DFT results

transition-state theory on rev-vdW-DF2//r²SCAN+rVV10 predicts that the reaction N-H* + RuCpEt(CO)2 → N-RuEt(CO)2* + CpH (RuCpEt(CO)2 = dicarbonyl(cyclopentadienyl)(ethyl)ruthenium) at a full inhibitor layer of acetic acid (bound by AcOH + NH2* → C2H3O2* + NH3; 4.3 per nm²) on amorphous Si3N4 surface with 4.3 NH2 nm⁻² and 4.3 NH nm⁻² (1.16 nm² cell, gas at 10 Pa) (remark: not checked against measurements; its edge-sharing tetrahedra may be unusually reactive; one patch of a glass that a learned potential made; the slab has a lower form; with estimated vibrations) has a log10 of the forward rate constant from the adsorbed state (s⁻¹) at 250 °C of -14.4.
transition-state theory on optB88-vdW//r²SCAN+rVV10 predicts that the reaction O-H* + Ru(cymene)(chd) → O-Ru(chd)(cymene·H)* (Ru(cymene)(chd) = (1,3-cyclohexadiene)(p-cymene)ruthenium) at a full inhibitor layer of bis(dimethylamino)dimethylsilane (bound by SiMe2(NMe2)2 + H* → SiC4H12N* + C2H7N; 0.7 per nm²) on methylated amorphous SiO2 (a model of SiOCH), with 2.8 Si-CH3 and 1.4 OH per nm² (1.45 nm² cell, gas at 10 Pa) (remark: not checked against measurements; an unconfirmed saddle; one patch of a glass that a learned potential made; the slab may have a lower form; with estimated vibrations) has a log10 of the forward rate constant from the adsorbed state (s⁻¹) at 250 °C of -3.8.
transition-state theory on optB88-vdW//r²SCAN+rVV10 predicts that the reaction Ru(acac)2(CO)2 → Ru(acac)(CO)2* + acac* (Ru(acac)2(CO)2 = bis(acetylacetonato)dicarbonylruthenium) on W(110) (clean surface) (1.48 nm² cell, gas at 10 Pa) (remark: r2SCAN+rVV10 missed its lab check on sticking probabilities; crowded by its periodic images; the adsorbed molecule has a nearly broken bond; the saddle covers only part of the step) has a log10 of the forward rate constant from the adsorbed state (s⁻¹) at 250 °C of 12.7 and a log10 of the site-normalised forward rate (s⁻¹) at 250 °C, reverse step neglected of 4.1.
transition-state theory on HSE06-D3(BJ)//r²SCAN+rVV10 gives the reaction O-[C3H9Si]* + Hf(NMe2)4 → O-Hf(NMe2)3* + [C3H9Si]NMe2 (Hf(NMe2)4 = tetrakis(dimethylamido)hafnium) at a full inhibitor layer of chlorotrimethylsilane (bound by SiMe3Cl + H* → SiC3H9* + HCl; 2.5 per nm²) on a-HfO2 (6.7 OH/nm²) (1.19 nm² cell, gas at 10 Pa) (remark: not checked against measurements; an unconfirmed saddle; one patch of a glass that a learned potential made; other bonds change too; with estimated vibrations) a log10 of the forward rate constant from the adsorbed state (s⁻¹) at 250 °C of -12.1.
transition-state theory on rev-vdW-DF2//r²SCAN+rVV10 gives the reaction Ru(dmbd)(CO)3 → Ru(dmbd)(CO)2* + CO* (Ru(dmbd)(CO)3 = tricarbonyl(2,3-dimethylbutadiene)ruthenium) at a full inhibitor layer of butylphosphonic acid (bound by BuPO3H2 → PC4H10O3* + ½ H2; 5.7 per nm²), less one molecule per cell, on Ru(0001) (clean surface) (1.57 nm² cell, gas at 10 Pa) (remark: not checked against measurements; from a constrained structure, not a true saddle; the reference layer relaxed to a lower form; the top may be a constrained point on the way into the layer; with estimated vibrations) a log10 of the forward rate constant from the adsorbed state (s⁻¹) at 250 °C of -18.5.
transition-state theory on ωB97M-V//r²SCAN+rVV10 predicts that the reaction O-H* + MoO2Cl2 → O-MoO2Cl* + HCl at a full inhibitor layer of CF3C2H4SH (bound by CF3C2H4SH + OH* → C3H4SF3* + H2O; 2.7 per nm²) on a-Al2O3 (7.2 OH/nm²) (1.11 nm² cell, gas at 10 Pa) (remark: not checked against measurements; an unconfirmed saddle; one patch of a glass that a learned potential made; the slab has a lower form; with estimated vibrations) has a log10 of the forward rate constant from the adsorbed state (s⁻¹) at 400 °C of 3.2.
transition-state theory on rev-vdW-DF2//r²SCAN+rVV10 predicts that the reaction Mo(MeCp)(CO)2(NO) → Mo(MeCp)(CO)2* + NO* (Mo(MeCp)(CO)2(NO) = dicarbonyl(methylcyclopentadienyl)(nitrosyl)molybdenum) on bare (100) face of TiN (1.16 nm² cell, gas at 10 Pa) (remark: this method missed its lab check on sticking probabilities; a structure isn't fully relaxed; with estimated vibrations) has a log10 of the forward rate constant from the adsorbed state (s⁻¹) at 250 °C of -2.6.
transition-state theory on rev-vdW-DF2//r²SCAN+rVV10 gives the reaction Si(nPr)(OMe)3 → Si(nPr)(OMe)2* + OMe* (opening one of the surface's Si-Si bonds; Si(nPr)(OMe)3 = trimethoxy(propyl)silane) on H-passivated Si(100)-2×1 with each dimer atom bonded to one H (1.18 nm² cell, gas at 10 Pa) (remark: this method missed its lab check on sticking probabilities; with estimated vibrations) a log10 of the forward rate constant from the adsorbed state (s⁻¹) at 250 °C of -6.4.
transition-state theory on optB88-vdW//r²SCAN+rVV10 predicts that the reaction O-H* + RuO4 → O* and (RuO4·H)* on model native oxide of Mo: a-MoO3, 4.1 OH nm⁻² (1.46 nm² cell, gas at 10 Pa) (remark: r2SCAN+rVV10 missed its lab check on sticking probabilities; a lower path may exist; one patch of a glass that a learned potential made; with estimated vibrations) has a log10 of the forward rate constant from the adsorbed state (s⁻¹) at 250 °C of 1.9.
transition-state theory on optB88-vdW//r²SCAN+rVV10 gives the reaction Mo(MeCp)(CO)2(NO) → Mo(CO)2(NO)* + MeCp* (Mo(MeCp)(CO)2(NO) = dicarbonyl(methylcyclopentadienyl)(nitrosyl)molybdenum) on Cu2O(100) with a bridging OH density of 5.6 nm⁻², as a model of the native oxide on Cu (1.43 nm² cell, gas at 10 Pa) (remark: r2SCAN+rVV10 missed its lab check on sticking probabilities; with estimated vibrations) a log10 of the forward rate constant from the adsorbed state (s⁻¹) at 250 °C of -4.7.
transition-state theory on ωB97M-V//r²SCAN+rVV10 predicts that the reaction aniline → aniline* (which only swaps a proton with the surface) on a-TiO2 (4.1 OH/nm²) (1.46 nm² cell, gas at 10 Pa) (remark: r2SCAN+rVV10 missed its lab check on sticking probabilities; one patch of a glass that a learned potential made; the saddle may be that of another motion; the step only swaps a proton, and leaves the molecule whole; with estimated vibrations) has a log10 of the forward rate constant from the adsorbed state (s⁻¹) at 250 °C of 0.4.
transition-state theory on optB88-vdW//r²SCAN+rVV10 predicts that the reaction HfCp(OMe)3 → Hf(C5H5)(OMe)2* + OMe* (HfCp(OMe)3 = (cyclopentadienyl)trimethoxohafnium) on Cu(111) (clean surface) (0.88 nm² cell, gas at 10 Pa) (remark: r2SCAN+rVV10 missed its lab check on sticking probabilities; crowded by its periodic images) has a log10 of the forward rate constant from the adsorbed state (s⁻¹) at 250 °C of 5.7.
transition-state theory on ωB97M-V//r²SCAN+rVV10 gives the reaction Ru(EtCp)2 → Ru(EtCp)* + EtCp* (Ru(EtCp)2 = bis(ethylcyclopentadienyl)ruthenium) on hydroxylated monoclinic ZrO2 (-111) surface with a bridging OH density of 4.5 nm⁻² (1.33 nm² cell, gas at 10 Pa) (remark: r2SCAN+rVV10 missed its lab check on sticking probabilities; the saddle may be that of another motion; with estimated vibrations) a log10 of the forward rate constant from the adsorbed state (s⁻¹) at 250 °C of -12.8.
transition-state theory on ωB97M-V//r²SCAN+rVV10 predicts that the reaction [C2H3O2]* + Ru(tmm)(CO)3 → [C2H3O2]Ru(tmm)(CO)2* + CO (Ru(tmm)(CO)3 = tricarbonyl(trimethylenemethane)ruthenium) at a full inhibitor layer of acetic acid (bound by AcOH + OH* → C2H3O2* + H2O; 3.9 per nm²) on a-Ta2O5 (4.7 OH/nm²) (1.27 nm² cell, gas at 10 Pa) (remark: not checked against measurements; from a constrained structure, not a true saddle; one patch of a glass that a learned potential made; the slab has a lower form; with estimated vibrations) has a log10 of the forward rate constant from the adsorbed state (s⁻¹) at 250 °C of -5.7.
transition-state theory on HSE06-D3(BJ)//r²SCAN+rVV10 gives the reaction MoCl5 → MoCl5* (between the inhibitors) at a full inhibitor layer of aniline (bound by aniline + OH* → C6H6N* + H2O; 3.6 per nm²) on Co native oxide surface model: wurtzite CoO(0001), 5.7 OH/nm², all bridging (1.40 nm² cell, gas at 10 Pa) (remark: not checked against measurements; from a constrained structure, not a true saddle; its electronic state is in doubt; the adsorbed precursor is ionized, so this holds only at about one per cell; the top may be a constrained point on the way into the layer; with estimated vibrations) a log10 of the forward rate constant from the adsorbed state (s⁻¹) at 400 °C of 6.6.
transition-state theory on optB88-vdW//r²SCAN+rVV10 predicts that the reaction [C5H7O2]* + MoCl5 → Cl* + [C5H7O2]MoCl4* at a full inhibitor layer of acetylacetone (enol) (bound by Hacac → C5H7O2* + ½ H2; 2.7 per nm²) on Co(0001) (clean surface) (1.47 nm² cell, gas at 10 Pa) (remark: not checked against measurements; each molecule is taken to wait as the bound ion; from a constrained structure, not a true saddle; the adsorbed precursor is ionized, so this holds only at about one per cell; the rate leaves out the wait in a deeper state, so may be far too fast; the top may be a constrained point on the way into the layer; with estimated vibrations) has a log10 of the forward rate constant from the adsorbed state (s⁻¹) at 400 °C of -3.4.